Simulation summary

| Compound | Symmetry | Case | Method | Remark | Result |
|---|---|---|---|---|---|
| Si₂CN₄ | Aea2, no. 41 | gold on the silicon site | r²SCAN with HSE06 band edges | such peaks were too low in GaN | vertical emission energy for radiative electron capture by the -1 state 2.29 eV |
| tetragonal PbTiO₃ | P4mm, no. 99 | cerium on the lead site | r²SCAN with HSE06 band edges | such peaks were too low in GaN; not checked against measurements | vertical emission energy for radiative electron capture by the +2 state 1.18 eV |